{"compound": "trigonal HfTe2", "space_group": "#164", "method": "r2SCAN meta-GGA", "remark": "doubtful: it includes the strain energy of another functional's geometry", "E_form [eV atom⁻¹]": -0.95}
{"compound": "fluorite-type LuH2", "space_group": "#225", "system": "titanium substitutional on lutetium (Ti_Lu), 1 of 8 replaced", "method": "GGA-PBEsol", "density of states within about 0.4 eV of the Fermi energy [states/eV per atom]": 0.213}
{"compound": "hexagonal Mg2Cl3Br", "space_group": "#187", "system": "(11-20) surface, t_film = 8.6 Å", "method": "GGA-PBEsol", "surface formation energy [J m-2]": 0.06}
{"compound": "Pd5AlI2", "system": "S substituting for I in a sheet, 1 in 8", "method": "GGA-PBEsol", "remark": "doubtful", "WF [eV]": 4.48}
{"compound": "tetragonal Fe6AlAsN2", "space_group": "#121", "system": "neutral aluminum antisite on the iron site (Al_Fe) (13-fold site), 40-atom simulation cell, with respect to the elemental phases", "method": "r2SCAN meta-GGA", "remark": "doubtful: it includes the strain energy of another functional's geometry", "ΔEf [eV]": 0.36}
{"compound": "cubic CaCr2O4", "space_group": "#227", "method": "r2SCAN meta-GGA", "magnetization M [μ_B/atom]": 0.86}
{"compound": "trigonal ReMo2O9", "space_group": "#164", "method": "GGA-PBEsol", "remark": "doubtful: it includes the strain energy of another functional's geometry", "E_form [eV atom⁻¹]": -1.86}
{"compound": "orthorhombic LaTe3", "space_group": "#63", "system": "two-dimensional crystal, 1L nanosheet", "method": "PBE+D3(BJ)", "remark": "doubtful", "cleavage energy [J m-2]": 0.52}